Simulation summary

Sc2Ga in P63/mmc by DFT-r2SCAN => elastic stiffness constant C11 139 GPa, elastic stiffness constant C12 74.2 GPa, elastic stiffness constant C13 32.9 GPa, elastic stiffness constant C33 145 GPa, elastic stiffness constant C44 58.1 GPa
SiO2 in Cmcm by DFT-r2SCAN => elastic stiffness constant C11 227 GPa, elastic stiffness constant C12 97.0 GPa, elastic stiffness constant C13 57.9 GPa, elastic stiffness constant C22 173 GPa, elastic stiffness constant C23 104 GPa, elastic stiffness constant C33 214 GPa
Zr3Zn4Ga2 in C2/m by DFT-r2SCAN => elastic stiffness constant C11 245 GPa, elastic stiffness constant C12 66.4 GPa, elastic stiffness constant C13 43.4 GPa, elastic stiffness constant C22 241 GPa, elastic stiffness constant C23 69.0 GPa, elastic stiffness constant C33 239 GPa
Sr2Ir3CuGa4 in P-4m2 by DFT-r2SCAN => elastic stiffness constant C11 156 GPa, elastic stiffness constant C12 65.1 GPa, elastic stiffness constant C13 103 GPa, elastic stiffness constant C33 155 GPa, elastic stiffness constant C44 36.9 GPa, elastic stiffness constant C66 15.8 GPa
Ti8Zn2C3N3 in P-3m1 by DFT-r2SCAN => elastic stiffness constant C11 402 GPa, elastic stiffness constant C12 100 GPa, elastic stiffness constant C13 91.2 GPa, elastic stiffness constant C33 311 GPa, elastic stiffness constant C44 105 GPa, elastic stiffness constant C14 -0.2 GPa
SrZrO3 in Imma by DFT-r2SCAN => elastic stiffness constant C11 279 GPa, elastic stiffness constant C12 72.9 GPa, elastic stiffness constant C13 114 GPa, elastic stiffness constant C22 289 GPa, elastic stiffness constant C23 95.3 GPa, elastic stiffness constant C33 318 GPa
LaRhTe in P3m1 by DFT-r2SCAN => elastic stiffness constant C11 141 GPa, elastic stiffness constant C12 138 GPa, elastic stiffness constant C13 56.8 GPa, elastic stiffness constant C33 110 GPa, elastic stiffness constant C44 38.2 GPa, elastic stiffness constant C14 0.0 GPa
CaMg2Ga in Cmcm by DFT-r2SCAN => elastic stiffness constant C11 73.8 GPa, elastic stiffness constant C12 24.9 GPa, elastic stiffness constant C13 34.3 GPa, elastic stiffness constant C22 78.8 GPa, elastic stiffness constant C23 15.9 GPa, elastic stiffness constant C33 61.4 GPa
BaCaCoO4 in P21/m by r2SCAN+U => elastic stiffness constant C46 -6.3 GPa
GdFe4P12 in Im-3 by DFT-r2SCAN => elastic stiffness constant C11 349 GPa, elastic stiffness constant C12 72.3 GPa, elastic stiffness constant C44 127 GPa
Hf3Ru4Zn in P4/mmm by DFT-r2SCAN => elastic stiffness constant C11 374 GPa, elastic stiffness constant C12 127 GPa, elastic stiffness constant C13 120 GPa, elastic stiffness constant C33 382 GPa, elastic stiffness constant C44 81.1 GPa, elastic stiffness constant C66 99.2 GPa
KAsClF3 in P-1 by DFT-r2SCAN => elastic stiffness constant C44 8.7 GPa, elastic stiffness constant C55 8.1 GPa, elastic stiffness constant C66 9.9 GPa, elastic stiffness constant C14 0.0 GPa, elastic stiffness constant C15 -5.1 GPa, elastic stiffness constant C16 -1.2 GPa
C8H12N2O3 in P-1 by r2SCAN+rVV10 => elastic stiffness constant C45 -3.0 GPa, elastic stiffness constant C46 -2.3 GPa, elastic stiffness constant C56 1.0 GPa
La3Mg2In4 in C2/m by DFT-r2SCAN => elastic stiffness constant C11 100 GPa, elastic stiffness constant C12 31.7 GPa, elastic stiffness constant C13 14.1 GPa, elastic stiffness constant C22 109 GPa, elastic stiffness constant C23 29.5 GPa, elastic stiffness constant C33 99.7 GPa
Y3ZrS6 in R-3 by DFT-r2SCAN => elastic stiffness constant C15 3.3 GPa
Mg4Zn2Ga5 in P2/m by DFT-r2SCAN => elastic stiffness constant C46 -0.9 GPa